DFT results

With r2SCAN, we obtain for the (201) facet of Sc2Mn3Ir [C2/m] a work function of 3.79 eV. Calculations on HgIn4As4Se [R3m] with HSE06+D3 yield a magnetic moment of 0.00 μB per atom. Calculations on the (01-18) facet of Sr4Te3 [R-3m] with r²SCAN+rVV10 yield a work function of 2.54 eV. With r2SCAN, we obtain for SnC6P2H18Cl4 [P2_1/c] a bulk modulus of 6 GPa. Calculations on the (010) facet of SmNiZn2 [Cmcm] with r2SCAN yield an adsorption energy of whole NH3 in r2SCAN of -0.92 eV. Calculations on Zr8N7 [C2/m] with linear response in LDA yield a largest Stoner factor of 0.32. Calculations on interstitial Co in alacranite (As8S9) [P2/c] with r²SCAN+rVV10, against HSE06's band edges yield a defect's donor level, below the conduction-band bottom of 1.34 eV, a defect's acceptor level, above the valence-band top of 1.88 eV and a defect's deepest level, from the nearer band edge of 1.06 eV. Calculations on pyrochlore cadmium pyroantimonate with HSE06 yield a least vertical distance from the electrons' band to the next, near its edge, in HSE06, up to 5 eV of 2.95 eV. Calculations on Ag2HgGeTe2S2 [Pmn2_1] with r²SCAN+rVV10 yield a bulk modulus of 51 GPa. Calculations on VMo5 [Cmmm] with r2SCAN yield a magnetic moment of 0.00 μB per atom. With r2SCAN, we obtain for the (001) facet of LaMg6Ga2 [P4/mmm] (remark: on the first side of (001), next to Mg) a barrier to splitting gaseous H2 in r2SCAN of 0.773 eV, an energy of H2's fragments side by side in r2SCAN of -0.27 eV and a transition-state energy for splitting H2 in r2SCAN of 0.77 eV. Calculations on MgHg2CdTe4 [I-4] with r²SCAN+rVV10 yield a magnetic moment of 0.00 μB per atom.